DFT results

With DFT-r2SCAN, we obtain for ordered Ga0.5Al0.5As0.5P0.5 (space group #8) an enthalpy of mixing ΔH_mix from the Cm end members GaAlAs2 and GaAlP2 of 2.200 meV atom⁻¹.